Calculated properties

According to HSE06, Fe5CoRh2 (I4/mmm) has a magnetic moment of 2.4 μB per atom.

According to HSE06, F1 O1 V1 (P41212, #92) has a magnetic moment of 0.7 μB per atom.

At the MS-B86bl level, Co2 Ga3 Ru1 Sc3 (P-62m, #189) (remark: doubtful) shows a magnetic moment of 0.1 μB per atom.

According to AM05, MoAgCl6 (R-3) (+2% uniaxial strain along [1-100]) has a magnetic moment of 0.1 μB per atom.

According to SCAN+rVV10, Ni2Cu3 (Immm) (-1% biaxial strain in the (100) plane) has a magnetic moment of 0.2 μB per atom.

At the HSE06 level, Ni2 Pd2 Pt4 Zn1 (Imm2, #44) shows a magnetic moment of 0.4 μB per atom.

According to BEEF-vdW, Co13 Ir3 (Cmm2, #35) has a magnetic moment of 1.3 μB per atom.

According to r2SCAN, FeCoSi (Pnma) (+2.4% biaxial strain in the (010) plane) has a magnetic moment of 0.9 μB per atom.

At the PBEsol level, Co3 Fe2 Ge1 (C2/m, #12) shows a magnetic moment of 1.5 μB per atom.

At the WC level, Cu3 V1 (P63/mmc, #194) shows a magnetic moment of 0.0 μB per atom.

At the BEEF-vdW level, Fe4 Re1 V1 (F-43m, #216) shows a magnetic moment of 0.9 μB per atom.

At the r2SCAN+D3(BJ) level, MgVI4 (C2/m) (spins up-up-down) shows a magnetic moment of 0.2 μB per atom.